| crystal | system | functional | remark | result |
|---|---|---|---|---|
| α-Al2O3(0001) (hydroxylated, bridging OH: 15.3 nm⁻²) | band of the O-H stretch of hydrogen-bonded OH bonded to two Al (the 3rd highest in wavenumber of 3 such; one mode per cell) at the reacting site after the step O-H* + SiMe3Cl → O-SiMe3* + HCl, 1.4 nm² supercell | rev-vdW-DF2 | such values missed their lab check in r2SCAN+rVV10; the product may have lower forms | harmonic normal-mode frequency 3564 cm⁻¹ |
| gaseous ZnCl2 | name: zinc dichloride | ωB97X-D3(BJ) | - | harmonic frequency 1 of 4 (lowest to highest) 107 cm⁻¹; harmonic frequency 2 of 4 (lowest to highest) 107 cm⁻¹; harmonic frequency 3 of 4 (lowest to highest) 362 cm⁻¹; harmonic frequency 4 of 4 (lowest to highest) 517 cm⁻¹ |
| Si(100)-(2×1):H,OH (one of each per dimer, OH at the same end of every dimer in a row) | band of the antisymmetric C-H stretch of CH3 bonded to N (the lower in wavenumber of 2 such; 4 modes per cell) at the reacting site after the step O-H* + Hf(NEtMe)4 → O-Hf(NEtMe)3* + HNEtMe, 1.2 nm² supercell | rev-vdW-DF2 | the product may have lower forms | intensity-weighted average harmonic wavenumber 2910 cm⁻¹ |
| amorphous SiO2 slab bearing 4.1 OH per square nanometer of surface | band of the O-H stretch of hydrogen-bonded OH bonded to Si (the higher in wavenumber of 2 such; one mode per cell) at the reacting site before the step O-H* + O-SiCl3* → (O)2SiCl2* + HCl (earlier: SiCl4 binds at O-H and loses Cl as HCl), 1.5 nm² supercell | DFT-PBEsol | such values missed their lab check in r2SCAN+rVV10; one small patch, and a learned potential made the glass | harmonic normal-mode frequency 3559 cm⁻¹ |
| β-Si3N4(0001) with 6.0 NH2/nm² and 6.0 NH/nm² | band of the wag of NH2 bonded to Hf and Si (the lower in wavenumber of 2 such; one mode per cell) at the reacting site after the step N-HfCl3* + NH3 → N-HfCl2(NH2)* + HCl (earlier: HfCl4 binds at N-H and loses Cl as HCl), 1.5 nm² supercell | rev-vdW-DF2 | such values missed their lab check in r2SCAN+rVV10; the product may have lower forms | harmonic normal-mode frequency 849 cm⁻¹ |
| monoclinic ZrO2 | H_i–O_i center, charge -1, C1 symmetry, local vibrational mode: the highest of 3, mainly a stretch of O-H | PBEsol at r2SCAN's lattice | - | mode frequency (harmonic) 3450 cm⁻¹ |
| monoclinic HfO2 | Sn_Hf–N_i center, charge +3, C1 symmetry, local vibrational mode: the highest of 2 | RPBE at r2SCAN's lattice | its lab check passed, but had no case like this; the structure may be metastable in r2SCAN | harmonic wavenumber for a supercell of 96 lattice sites with single-k-point sampling 1009 cm⁻¹ |
| AlN(0001), with OH on three in four of the top Al atoms and H2O on the rest | band of the torsion of OH2 bonded to Al (mixed with the Al-O stretch of OH bonded to Al; bend of OH bonded to Al; one mode per cell), 1.0 nm² cell | r2SCAN+rVV10 | the slab has an unscreened polarization field; noisy force constants | harmonic normal-mode frequency 759 cm⁻¹ |